Calculated properties

Crystal  Symmetry  Functional  Remark  Bulk over shear modulus  Longitudinal sound speed [km/s]  Transverse sound speed [km/s]  Mean sound speed [km/s]  Debye temperature [K]  Minimum lattice thermal conductivity [W/(m K)]
Y6Si2SeS3  C2/m  DFT (r2SCAN)  metallic, and in good metals electrons carry most of the heat  1.49  5.79  3.44  3.81  399  0.87